With r2SCAN+rVV10, we obtain for an unsupported (112) nanosheet comprising 8 cationic layers of t-HfO2 (P42/nmc) (Miller indices refer to a 3.6 × 3.6 × 5.2 Å cell, 2 O per 36 Å² cell on each surface replaced by 2 F each) (remark: not checked against measurements; it may have no barrier to the lower form; only metastable) a surface energy σ (mean of both faces, relative to the crystal and free HF and H2O at 0 K) of -0.47 J m⁻², an E_rel w.r.t. bulk monoclinic P21/c, HF(g) and H2O(g) at 0 K of -6.8 meV per cation, an oxygen-to-fluorine substitution energy of the bare film per O replaced by 2 F (reactant HF, byproduct H2O, negative if favorable) of -2.907 eV, a ΔE above the lowest-energy configuration found for the same film of 34 meV per cation, an absolute electrostatic potential energy difference between the vacuum regions on either side of the slab of 0.03 eV and a change in ionization potential relative to the bare film (from the bulk VBM, averaged over both surfaces) of 3.29 eV. Calculations on a free-standing (010) film of 6 cation layers cut from monoclinic (P21/c) Hf0.5Zr0.5O2 (Hf and Zr in alternate planes, with 1 × (3 O replaced by 2 N) on each face per 27 Å² cell) with r2SCAN on r2SCAN+rVV10 geometries (remark: not checked against measurements) yield a surface energy σ (mean of both faces, relative to the crystal and free NH3 and H2O at 0 K) of 5.11 J m⁻², an E_rel w.r.t. bulk monoclinic P21/c, NH3(g) and H2O(g) at 0 K of 1411.1 meV per cation, an oxygen-to-nitrogen exchange reaction energy of the bare film with NH3, evolving H2O, per 3 O replaced by 2 N (negative when favoured) of 6.038 eV and an absolute electrostatic potential energy difference between the vacuum regions on either side of the slab of 2.10 eV. With r2SCAN+rVV10, we obtain for a free-standing (010) slab of polar orthorhombic (Pca21) ZrO2 with 2 cation layers (c-axis polarization, 2 H2O added to each side of the slab, in-plane cell area 27 Å²) (remark: this method missed its lab check) a surface energy σ (mean of both faces, relative to the crystal and free H2O at 0 K) of -0.09 J m⁻². With r2SCAN+rVV10 on rescaled PBEsol geometries, we obtain for the (11 -1 1) facet of Al (aluminium) (Fm-3m, no. 225) (off-cut from (100), not reconstructed) (remark: not checked against measurements) a surface energy σ of 1.29 J m⁻². With r2SCAN+rVV10//rev-vdW-DF2, we obtain for the (110) face of AlPd (P213, no. 198) (outer planes as cut: AlPd/Al/Al/AlPd at depths of 0.0/0.7/1.1/1.7 Å) (remark: not checked against measurements) a surface energy σ (at mid-range chemical potentials) of 2.17 J m⁻². With r2SCAN on r2SCAN+rVV10 geometries, we obtain for the 4-cation-layer unsupported (101) slab of anatase TiO2 (space group I41/amd) (4 adsorbed H2O per face in a 2×1 cell (39 Å²)) (remark: the same calculation in r2SCAN+rVV10 missed its lab check) a surface energy σ (mean of both faces, relative to the crystal and free H2O at 0 K) of -0.69 J m⁻² and a [E(slab + n H2O) − E(bare slab) − n E(H2O)]/n of -0.819 eV. Calculations on a free-standing wurtzite (P6_3mc) AlN(11-20) slab with 10 cation layers (ε_xx = ε_yy = -2%, clean slab) with LDA on r2SCAN+rVV10 geometries (remark: not checked against measurements) yield a surface energy σ (mean of both faces, relative to the equally strained crystal) of 2.70 J m⁻², an energy relative to the bulk wurtzite (P63mc) phase without strain of 447.9 meV per cation, an energy of the equally strained crystal that it was cut from relative to the bulk wurtzite (P63mc) phase without strain of 15.1 meV per cation and an absolute electrostatic potential energy difference between the vacuum regions on either side of the slab of 0.00 eV. With rev-vdW-DF2, we obtain for the (102) face of Ni2Si (dinickel silicide) (Pnma, no. 62) (outer planes as cut: Si/Si/Si/Ni at depths of 0.0/0.1/0.2/0.4 Å, axes: 5.0 × 3.7 × 7.0 Å) (remark: not checked against measurements) a surface energy σ (at mid-range chemical potentials) of 2.22 J m⁻², a surface energy σ (Si-poor limit) of 2.37 J m⁻² and a surface energy σ (Si-rich limit) of 2.07 J m⁻².